Calculated properties

[ωB97X-D3(BJ)] the transition state of the gas-phase reaction Mo(MeCp)(CO)(NO) + HOSiH2OSiH2OH → MoH(OSiH2OSiH2OH)(MeCp)(CO)(NO), singlet path; second reactant: a molecular model of a pair of neighbouring silanols; surface modeled: silica: d(H–O) of the breaking bond = 1.38 angstrom, H-O Mayer bond order (breaking bond) = 0.27, r(Mo–H) for the bond being formed = 1.75 angstrom, Mayer bond order of the incipient Mo···H bond = 0.45, r(Mo–O) for the bond being formed = 2.14 angstrom, Mayer bond order of the incipient Mo···O bond = 0.47
[PBE0-D3(BJ)/SMD//B3LYP-D4 with 12 explicit outer waters] solution equilibrium C2H7NO ⇄ C2H6NO⁻ + H⁺ (solvent: water), ligand, in any protonation state: ethanolamine (remark: the method's mean absolute error on like measurements is 1.6 log units): −log₁₀ Ka (T = 25 °C) = 12.5
[r²SCAN+rVV10] unsupported (101) nanosheet comprising 6 cationic layers of t-HfO2 (P42/nmc), indices referred to a 3.6 × 3.6 × 5.2 Å cell, clean surfaces, 2 Gd substituting for Hf and 1 O vacancy per 45 Å² surface cell, dopants in the second cation layer from the surface (remark: not checked against measurements; the doped film is only metastable): solution energy with chemical potentials set by bixbyite-type Gd2O3 and m-HfO2 = -0.699 eV per Gd, ΔE_vac(doped) − ΔE_vac(undoped) with ΔE_vac taken as dopant-side face minus far face = -1.22 eV
[rev-vdW-DF2//r²SCAN+rVV10] bare Cu(111), trihydrido(trimethylamine)aluminium adsorbed, 0.88 nm² cell (remark: this method missed its lab check on desorption): molecular E_ads, negative for exothermic adsorption = -1.48 eV
[r²SCAN] P at the Mo/TiN coincidence phase boundary, (110) plane of Mo against the Ti-terminated (111) plane of TiN, solute on the most open Mo site, one per 0.98 nm², 14:13 cell match, 0.8° rotation, TiN strain 0.2% and -2.7% (remark: not checked against measurements; an idealized interface, with no sites tried inside the TiN): segregation energy relative to a substitutional site in bulk Mo (negative = favorable segregation) = -0.74 eV
[r²SCAN on r²SCAN+rVV10 geometries] amorphous SiO2 of ordinary density, built by bond switching, one H2 molecule, at one cell's bottleneck, centred 2.53 Å from the nearest atom of the undisturbed glass, closest contact H to O 2.58 Å (remark: the same calculation in r2SCAN+rVV10 missed its lab check on average over such films; the glass is a bond-switching model): permeation energy barrier ΔE_perm (top of the easiest pathway through the glass, with the free gas as zero) = 0.14 eV, migration barrier from the lowest-energy site to the highest saddle point on the most favorable path through the glass = 0.18 eV
[HSE06] one added water molecule (whole or as two hydroxyls) in amorphous Ga-Zn oxide (Ga:Zn = 1:5), at a site beside a void where it rests at charge 0 as two hydroxyls, with O bonded to Ga at 1.90 Å, Zn at 2.01 Å, Zn at 2.10 Å, and O bonded to Zn at 1.95 Å, Zn at 2.06 Å, Fermi level at the conduction band minimum, against water vapour (remark: a learned potential made the glass; not checked against measurements, and a related check on crystals missed; without dispersion; one site in one model): formation energy at charge 0 = -1.34 eV
[LAK + defect scattering theory] CoSi2 (cobalt silicide) (Fm-3m, cubic), Ag substituting for Co (Ag_Co) (remark: not checked against measurements): Δρ0/c in the dilute limit = 6.79 μΩ cm per at.%
[ωB97M-V//PBE0-D3(BJ)] the gas-phase reaction SiMe3(NC4H8) + HF → SiMe3F + pyrrolidine, NC4H8: pyrrolidino (remark: not checked against measurements): ΔH(298 K) of reaction = -88.4 kJ mol⁻¹, Gibbs free energy of reaction at 298 K and 1 bar = -95 kJ mol⁻¹, Gibbs free energy of reaction at 500 K and 1 bar = -101 kJ mol⁻¹, Gibbs free energy of reaction at 700 K and 1 bar = -107 kJ mol⁻¹
[r²SCAN+rVV10] unsupported (110) nanosheet comprising 6 cationic layers of t-HfO2 (P42/nmc), planes indexed in a 3.6 × 3.6 × 5.2 Å lattice, strained by +1.5% along both in-plane axes, bare surfaces, constrained to retain its symmetry (remark: not checked against measurements; keeps its phase only while its symmetry is held; the k-mesh can miss a band edge): EA (bulk band edge, mean of both faces) = 3.00 eV
[r²SCAN+rVV10] polar orthorhombic (Pca21) HfO2 with Ba on 3.12% of the cation sites and compensating vacancies on 1.56% of the O sites, stress-free, Hf31BaO63 SQS supercell, one configuration: mean static relative permittivity at constant strain = 21.3, static dielectric constant along the long a axis at fixed strain = 19.2, b-axis static k value at fixed strain = 22.3, static dielectric constant along the polar c axis at fixed strain = 22.3
[HSE06 on r²SCAN geometries] low-density amorphous InGaZnO4 (4.75 g/cm³), O atom (neighbours Zn at 1.93 Å (which has 4 O), In at 2.02 Å (4 O), In at 2.19 Å (5 O); 3.36 Å from the defect) at an O vacancy (charge +1; the missing O was bonded to 2 In and 1 Ga; nearest metals Ga at 1.8 Å, In at 2.1 Å, Zn at 3.3 Å, In at 3.5 Å and In at 3.7 Å) (remark: not checked against measurements; a learned potential made the glass; this form is never the stable one in HSE06): oxygen-17 isotropic hyperfine coupling (HFC) = -26.4 MHz, principal value of A(¹⁷O) with the smallest magnitude = -13.9 MHz, ¹⁷O HFC tensor principal value of intermediate magnitude = -14.2 MHz, largest-magnitude ¹⁷O A-tensor principal component = -51.1 MHz
[optB88-vdW//rev-vdW-DF2] MoF5 adsorbed on Mo/Si-terminated tetragonal MoSi2(110) (remark: the same calculation in rev-vdW-DF2 missed its lab check on binding energies): harmonic-oscillator adsorption free energy at 10 Pa, 200 °C = -2.09 eV, harmonic-oscillator adsorption free energy at 10 Pa, 300 °C = -1.79 eV, harmonic-oscillator adsorption free energy at 10 Pa, 400 °C = -1.50 eV
[r²SCAN+rVV10] antipolar orthorhombic (Pbca) Hf0.5Zr0.5O2 with Cd on 3.12% of the cation sites and compensating vacancies on 1.56% of the O sites, stress-free, one quasi-random Zr16Hf15CdO63 cell: mean atomic charge of Cd from Bader analysis = 1.33 e, mean atomic charge of Hf from Bader analysis = 2.73 e, mean atomic charge of Zr from Bader analysis = 2.69 e, mean atomic charge of O from Bader analysis = -1.35 e
[ωB97M-V//ωB97X-D3(BJ)] gaseous InH(NH2), name: amidohydridoindium (remark: a structure keeps a stray imaginary mode): E(cation//cation) − E(cation//neutral) = -1.18 eV, energy of the relaxed anion relative to the anion at the neutral geometry = -0.43 eV
[HSE06] monoclinic (P21/c) ZrO2 with Ti on 12.5% of the cation sites, stress-free, one quasi-random Zr28Ti4O64 cell: mean static relative permittivity at constant strain = 21.9, smallest principal static relative permittivity, strain-clamped = 17.2, intermediate principal value of the clamped static dielectric tensor = 23.0, largest principal static relative permittivity ε^S = 25.5
[HISS] an O vacancy with added 2 H near the interface of amorphous HfO2 on amorphous InGa3Zn2O8, 2.5 Å into the amorphous InGa3Zn2O8 from interface 1 (remark: one site in one model; shallow levels aren't counted; the passivant doesn't stay bonded at the defect; includes a wider rearrangement of the stack): stable charge state at the VBM of amorphous InGa3Zn2O8 = 4 e, most stable charge state when EF lies at the CBM of a-InGa3Zn2O8 = 2 e
[r²SCAN-D4/SMD//B3LYP-D4] Si(OH)3–OSiH3 + H2O (aqueous Si–O cleavage, SiO2 cluster model), +2 explicit H2O, pure H2O, associative (remark: this method missed its lab check): free energy of activation ΔG_act (25 °C, max. rise from reactants or any prior minimum) = 78.2 kJ mol⁻¹, log10(k_Eyring/s⁻¹) per bond at 25 °C in pure water = -0.9
[LDA] wurtzite AlN with Mg on 16.7% of the cation sites and Hf on 16.7% of the cation sites, (0001) film at -2% biaxial strain, one quasi-random Al32Mg8Hf8N48 cell (remark: not checked against measurements): cell parameter a = 3.154 angstrom, c = 5.091 angstrom
[HISS] single O2 molecule in an interstitial position in amorphous 1:1 In-Ga oxide, relative to O2 gas with EF at the conduction band minimum, for a void-adjacent site whose q = 0 configuration is triplet O2 with neither O metal-bound (remark: a learned potential made the glass; not checked against measurements, and a related check on crystals missed; without dispersion; one site in one model): formation energy at charge 0 = 0.87 eV, formation energy at charge -1 = 0.05 eV, formation energy at charge -2 = -0.01 eV
[dielectric-dependent range-separated hybrid r²SCAN] Rh_Pd in a penta-PdS2 single layer without substrate (remark: a charge is only barely stable): preferred charge state when the Fermi level lies at the middle of the band gap = 0.00 e, largest stable q (signed) = 1 e, most negative stable charge state = -1 e
[r²SCAN+rVV10] hydroxylated α-Al2O3(0001), with 15.3 bridging OH per nm², C atom (in C6H16HfN2; bonded to 2 H, N and C; C-N 1.45 Å, C-C 1.53 Å) of the adsorbed product of the step O-H* + O-Hf(NEtMe)3* → (O)2Hf(NEtMe)2* + HNEtMe (earlier: Hf(NEtMe)4 binds at O-H and loses NEtMe as HNEtMe), coverage 0.73 per nm² (remark: the product may have lower forms): length of the shortest carbon–hydrogen bond = 1.10 angstrom, longest C–H bond length = 1.11 angstrom, height relative to the topmost heavy atom of the surface before adsorption = 3.4 angstrom
[r²SCAN+rVV10] an antiparallel bilayer of HfS2 in AbC CbA stacking, under a vertical pressure of 4 GPa, sites lettered from the bottom, anions in capitals (remark: not checked against measurements): H − H(AbC AcB) = 189.79 meV per unit cell, van der Waals gap (distance between facing atomic planes) = 3.163 angstrom
[r²SCAN+rVV10] polar orthorhombic (Pca21) ZrO2 with In on 3.12% of the cation sites and Nb on 3.12% of the cation sites, unstressed, a single quasi-random Zr30InNbO64 supercell, uniform P reversal in which polar and spacer layers trade places (remark: the band's highest image may be no saddle; another path to the same state is lower): transition-state volume per cation = 36.81 Å^3, computed bandgap energy (at the transition state) = 4.13 eV